1. orthorhombic ZnZr [Pnma]: r²SCAN mean Bader effective charge Q_B of Zr 1.12 e, mean Bader effective charge Q_B of Zn -1.12 e
2. rhombohedral Co8IrZr3 [R3m]: r²SCAN mean Bader effective charge Q_B of Zr 1.53 e, mean Bader effective charge Q_B of Co -0.42 e, mean Bader effective charge Q_B of Ir -1.18 e
3. monoclinic C6H10N8O8Zn3 [P2_1/c]: r2SCAN+rVV10 mean Bader effective charge Q_B of Zn 1.37 e, mean Bader effective charge Q_B of C 0.93 e, mean Bader effective charge Q_B of O -1.26 e, mean Bader effective charge Q_B of N -0.47 e, mean Bader effective charge Q_B of H 0.42 e
4. tetragonal ordered CaPt2Ga1.5Al0.5 [P-4m2]: r²SCAN mean Bader effective charge Q_B of Ca 1.45 e, mean Bader effective charge Q_B of Pt -1.54 e, mean Bader effective charge Q_B of Ga 0.45 e, mean Bader effective charge Q_B of Al 1.90 e
5. tetragonal B2GeV5 [I4/mcm]: r²SCAN mean Bader effective charge Q_B of V 0.89 e, mean Bader effective charge Q_B of Ge -1.59 e, mean Bader effective charge Q_B of B -1.43 e
6. monoclinic C14H15NO [Pc]: r2SCAN+rVV10 mean Bader effective charge Q_B of C 0.04 e, mean Bader effective charge Q_B of H 0.13 e, mean Bader effective charge Q_B of O -1.24 e, mean Bader effective charge Q_B of N -1.23 e
7. trigonal Eu2O2S [P-3m1]: r²SCAN mean Bader effective charge Q_B of Eu 1.96 e, mean Bader effective charge Q_B of O -1.33 e, mean Bader effective charge Q_B of S -1.27 e
8. SmPtAl [Pnma]: r²SCAN mean Bader effective charge Q_B of Sm 1.52 e, mean Bader effective charge Q_B of Pt -2.94 e, mean Bader effective charge Q_B of Al 1.42 e
9. cubic H6Li2Ni [Fm-3m]: r²SCAN mean Bader effective charge Q_B of Li 0.90 e, mean Bader effective charge Q_B of Ni 0.20 e, mean Bader effective charge Q_B of H -0.34 e
10. orthorhombic Ga2InY6 [Immm]: r²SCAN mean Bader effective charge Q_B of Y 1.13 e, mean Bader effective charge Q_B of In -2.49 e, mean Bader effective charge Q_B of Ga -2.14 e
11. triclinic C16H8F6O6S2 [P-1]: r2SCAN+rVV10 mean Bader effective charge Q_B of C 0.28 e, mean Bader effective charge Q_B of H 0.08 e, mean Bader effective charge Q_B of O -1.31 e, mean Bader effective charge Q_B of S 3.33 e, mean Bader effective charge Q_B of F -0.67 e
12. TiRhIr4 [Cmmm]: r²SCAN mean Bader effective charge Q_B of Ti 1.62 e, mean Bader effective charge Q_B of Rh -0.27 e, mean Bader effective charge Q_B of Ir -0.34 e
13. monoclinic radon tetrafluoride [P2_1/c]: r2SCAN+rVV10 mean Bader effective charge Q_B of Rn 2.52 e, mean Bader effective charge Q_B of F -0.63 e
14. trigonal MoO6SbSr [P-31c]: r2SCAN+U mean Bader effective charge Q_B of Sr 1.72 e, mean Bader effective charge Q_B of Mo 2.67 e, mean Bader effective charge Q_B of Sb 3.04 e, mean Bader effective charge Q_B of O -1.24 e
15. monoclinic AgGa3Sr3 [C2/m]: r²SCAN mean Bader effective charge Q_B of Sr 1.31 e, mean Bader effective charge Q_B of Ag -0.82 e, mean Bader effective charge Q_B of Ga -1.04 e
16. monoclinic BiCs3F7 [Cm]: r²SCAN mean Bader effective charge Q_B of Cs 0.93 e, mean Bader effective charge Q_B of Bi 2.53 e, mean Bader effective charge Q_B of F -0.76 e